We ran r2SCAN with HSE06 band edges on niobium-site titanium in NbMg2N3 (#15) (in the growth that favours it most) (remark: further charges may be stable) and found that its formation energy with Fermi level in mid gap is 0.62 eV.

When scandium-site manganese in ScYRb2Te4 (#10) (in the growth that favours it most) is calculated with r2SCAN+rVV10 with HSE06 band edges, the formation energy with Fermi level in mid gap is 0.46 eV.

When a vacant carbon site in C14H14N12O6Zn (#2) (site 2i at 0.17 0.8 0.59, in equilibrium with the phases into which the crystal would decompose) is calculated with r2SCAN+rVV10 with HSE06 band edges (remark: Its formation energy is below zero at every Fermi level, so either the crystal takes up this defect in bulk, or a competing phase that would limit it isn't listed), the formation energy with Fermi level in mid gap is -0.78 eV.

When interstitial calcium in two-layer pseudowollastonite (monocalcium silicate) (in the growth that favours it most) is calculated with r2SCAN with HSE06 band edges, the formation energy with Fermi level in mid gap is 0.48 eV.

We ran r2SCAN with HSE06 band edges on interstitial H in ZnO (F-43m) (in the growth that favours it most) and found that its formation energy with Fermi level in mid gap is 0.47 eV.

We ran r2SCAN+rVV10 with HSE06 band edges on interstitial zinc in ordered Hg0.25Zn0.75Se (#31) (in the growth that favours it most) (remark: further charges may be stable) and found that its formation energy with Fermi level in mid gap is 2.21 eV.